Calculated properties

SiGe in Cm by Tersoff (force field) → bulk modulus 86 GPa
Al2PAs in P3m1, lattice fixed to that of Ga2PAs by GFN1-xTB (tight binding) → bulk modulus 45 GPa
TiBiO3 in Pm-3m by GGA-PBEsol → bulk modulus 194 GPa
TiSiC2 in P3m1 by PET-OMat-S (machine-learned potential) → bulk modulus 174 GPa
hexagonal tungsten trioxide in P6/mmm by r²SCAN → bulk modulus 194 GPa [experiment: WO3 (P21/c): bulk modulus 27 GPa]
CdZnS2 in P-4m2 by PET-OMAD-S (machine-learned potential) → bulk modulus 67 GPa
MnCoNi2 in Pmm2 by MEAM (force field) → bulk modulus 181 GPa
In5Al3P8 in R3m, R3m order with 25% unlike pairs by SevenNet-0 (machine-learned potential) → bulk modulus 65 GPa
MgRhGe3 in I4mm by PET-OMat-S (machine-learned potential) → bulk modulus 82 GPa
lead scandium tantalate in Amm2 by GGA-PBEsol → bulk modulus 120 GPa
Mg3CoF8 in Cmmm by MACE-MPA-0 (machine-learned potential) → bulk modulus 90 GPa
NbZrC2 in P4/nmm by SevenNet-l3i5 (machine-learned potential) → bulk modulus 247 GPa